{"formula": "ScSnGeSbSe5", "sg": "P3m1", "case": "+2% biaxial strain in the (0001) plane, other dimensions held", "xc": "rVV10", "hole conductivity effective mass (directional harmonic mean) [m0]": 0.564, "E_strained − E_unstrained [meV per atom]": 7.114, "mean biaxial stress (tension positive) [GPa]": 2.073}
{"formula": "Ba2AlTaO6", "sg": "P4/mmm", "case": "+1% biaxial strain in the (001) plane", "xc": "DFT-PBEsol", "remark": "doubtful", "hole conductivity effective mass (directional harmonic mean) [m0]": 1.329}
{"formula": "Mg4Hg2SeSTe4", "sg": "C2", "xc": "DFT-r2SCAN", "hole conductivity effective mass (directional harmonic mean) [m0]": 0.357}
{"formula": "cubic SrZrO3", "sg": "Pm-3m", "xc": "DFT-r2SCAN", "remark": "doubtful", "hole conductivity effective mass (directional harmonic mean) [m0]": 1.280}
{"formula": "HfSn3O8", "sg": "C2/m", "xc": "DFT-PBEsol", "hole conductivity effective mass (directional harmonic mean) [m0]": 1.562}
{"formula": "SnPtS4", "sg": "C2/m", "case": "-1.5% biaxial strain in the (001) plane", "xc": "GLLB-SC", "hole conductivity effective mass (directional harmonic mean) [m0]": 0.602}
{"formula": "Al4P3As", "sg": "Amm2", "xc": "DFT-r2SCAN", "hole conductivity effective mass (directional harmonic mean) [m0]": 0.355}
{"formula": "KLi6BiO6", "sg": "R-3m", "case": "+1.5% uniaxial strain along [1-100]", "xc": "GLLB-SC", "remark": "doubtful", "hole conductivity effective mass (directional harmonic mean) [m0]": 1.846}
{"formula": "Nb2O5", "sg": "Pbam", "case": "-0.5% uniaxial strain along [010]", "xc": "DFT-r2SCAN", "remark": "doubtful: two programs disagree under PBEsol", "hole conductivity effective mass (directional harmonic mean) [m0]": 4.128}
{"formula": "Li5BiO", "sg": "F-43m", "case": "at 8 GPa", "xc": "PBE+D3(BJ)", "hole conductivity effective mass (directional harmonic mean) [m0]": 0.207}
{"formula": "In3GaSe4", "sg": "P3m1", "xc": "PBE+D3(BJ)", "hole conductivity effective mass (directional harmonic mean) [m0]": 0.118}
{"formula": "SrAl2SnO6", "sg": "R32", "xc": "DFT-PBEsol", "remark": "doubtful", "hole conductivity effective mass (directional harmonic mean) [m0]": 2.186}
{"formula": "InGa2P3", "sg": "I-4m2", "case": "+2.25% shear strain between [100] and [001]", "xc": "GLLB-SC", "hole conductivity effective mass (directional harmonic mean) [m0]": 0.235}
{"formula": "InAlO3", "sg": "R32", "xc": "SCAN", "remark": "doubtful", "hole conductivity effective mass (directional harmonic mean) [m0]": 1.820}
{"formula": "PbS", "case": "nanosheet", "xc": "DFT-PBE", "hole conductivity effective mass (directional harmonic mean) [m0]": 0.168}
{"formula": "MgB2ZrO6", "sg": "R-3", "xc": "GLLB-SC", "hole conductivity effective mass (directional harmonic mean) [m0]": 3.372}
{"formula": "CdSn3O4", "sg": "P3m1", "xc": "AM05", "hole conductivity effective mass (directional harmonic mean) [m0]": 4.088}
{"formula": "BiS2", "sg": "C2/m", "case": "+0.8% uniaxial strain along [100]", "xc": "SCAN", "remark": "doubtful", "hole conductivity effective mass (directional harmonic mean) [m0]": 0.317}
{"formula": "Mg2ZnHgSTe3", "sg": "Pmm2", "case": "+0.5% biaxial strain in the (001) plane", "xc": "DFT-PBEsol", "hole conductivity effective mass (directional harmonic mean) [m0]": 0.516, "E_strained − E_unstrained [meV per atom]": 0.182, "mean biaxial stress (tension positive) [GPa]": 0.214}
{"formula": "Ba2ZrTiO6", "sg": "P4/mmm", "case": "+2% biaxial strain in the (001) plane", "xc": "DFT-PBE", "remark": "doubtful", "hole conductivity effective mass (directional harmonic mean) [m0]": 1.337}
{"formula": "Ge7Si5", "sg": "R3", "xc": "DFT-PBEsol", "remark": "doubtful: the gap is so narrow that the bands may be inverted", "hole conductivity effective mass (directional harmonic mean) [m0]": 0.147}
{"formula": "GaAl2BAs4", "sg": "Pmm2", "xc": "DFT-r2SCAN", "hole conductivity effective mass (directional harmonic mean) [m0]": 0.221}
{"formula": "Cs2K3AgO2Te", "sg": "P-4m2", "xc": "DFT-r2SCAN", "remark": "doubtful", "hole conductivity effective mass (directional harmonic mean) [m0]": 1.520}
{"formula": "LaOCl", "sg": "P4/nmm", "xc": "DFT-r2SCAN", "remark": "doubtful", "hole conductivity effective mass (directional harmonic mean) [m0]": 1.560}